Formula, Space group, Case, Method, Result
La3IrNi2Sn3, "P-62m, No. 189", -, PBEsol, density of states within about 0.2 eV of the Fermi level 0.458 states/eV per atom; shear modulus (Hill average) 49.19 GPa; Young's modulus (Hill average) 126.7 GPa; elastic constant C11 150.6 GPa; elastic constant C12 55.69 GPa; elastic constant C13 80.15 GPa
AgCu, "R-3m, No. 166", -, PBEsol, density of states within about 0.2 eV of the Fermi level 0.284 states/eV per atom; mean Fermi velocity 12.21 10⁵ m/s
SrRuIrSi2, I-4m2, "(100) surface, 10.4 Å film", MVS, density of states within about 0.2 eV of the Fermi level 0.496 states/eV per atom
VCu2, "P6/mmm, No. 191", "(10-10)-oriented surface, t_film = 17.9 Å", HSE06, density of states within about 0.2 eV of the Fermi level 0.350 states/eV per atom
Sr4ZnIn3, "P4/mmm, No. 123", "(110)-oriented surface, t_film = 13.9 Å", PBEsol, density of states within about 0.2 eV of the Fermi level 0.759 states/eV per atom
WRu12, Im-3, "(001) surface, 7.1 Å film", r2SCAN, density of states within about 0.2 eV of the Fermi level 1.181 states/eV per atom
CoNi3Cu2, "P3m1, No. 156", "(11-20)-oriented surface, t_film = 7.4 Å", r2SCAN+rVV10, density of states within about 0.2 eV of the Fermi level 0.743 states/eV per atom; spin polarisation near the Fermi level -57.86 %; largest spin moment on one atom 2.106 μB
indium bismuthide, "Pmmn, No. 59", -, LDA, density of states within about 0.2 eV of the Fermi level 0.477 states/eV per atom; mean Fermi velocity 10.02 10⁵ m/s